[PET-MAD] HfZr5C6 in No. 12, temperature: 1600: thermal expansion anisotropy (α_max − α_min along the cell axes) from 300 K to 1600 K in MD with a universal potential = 0.1 ppm/K
[PET-OMat] Hf2Co3Ni4 in No. 12, temperature: 1600: thermal expansion anisotropy (α_max − α_min along the cell axes) from 300 K to 1600 K in MD with a universal potential = 14.9 ppm/K
[PET-MAD] SrLaNi8B2 in No. 191, temperature: 1600: thermal expansion anisotropy (α_max − α_min along the cell axes) from 300 K to 1600 K in MD with a universal potential = 4.2 ppm/K
[PET-MAD] Sc4TiN5 in No. 139, temperature: 1600: thermal expansion anisotropy (α_max − α_min along the cell axes) from 300 K to 1600 K in MD with a universal potential = 0.5 ppm/K
[PET-MAD] Nb5Cu4Si4 in I4/m, temperature: 1600: thermal expansion anisotropy (α_max − α_min along the cell axes) from 300 K to 1600 K in MD with a universal potential = 2.2 ppm/K
[PET-MAD] Ti2CdC MAX phase, temperature: 1600: thermal expansion anisotropy (α_max − α_min along the cell axes) from 300 K to 1600 K in MD with a universal potential = 6.7 ppm/K
[PET-MAD] Fe4AlSi3 in No. 123, temperature: 1600: thermal expansion anisotropy (α_max − α_min along the cell axes) from 300 K to 1600 K in MD with a universal potential = 1.0 ppm/K
[PET-MAD] TaGe in No. 198, temperature: 1600: thermal expansion anisotropy (α_max − α_min along the cell axes) from 300 K to 1600 K in MD with a universal potential = 0.0 ppm/K
[PET-OMat] CeScSi in No. 139, temperature: 1600: thermal expansion anisotropy (α_max − α_min along the cell axes) from 300 K to 1600 K in MD with a universal potential = 11.0 ppm/K
[PET-MAD] B27 TiSi, temperature: 1600: thermal expansion anisotropy (α_max − α_min along the cell axes) from 300 K to 1600 K in MD with a universal potential = 5.7 ppm/K
[PET-MAD] TaRu7 in P-6m2, temperature: 1600: thermal expansion anisotropy (α_max − α_min along the cell axes) from 300 K to 1600 K in MD with a universal potential = 2.0 ppm/K
[PET-MAD] CoAl5 in No. 140, temperature: 1600: thermal expansion anisotropy (α_max − α_min along the cell axes) from 300 K to 1600 K in MD with a universal potential = 4.3 ppm/K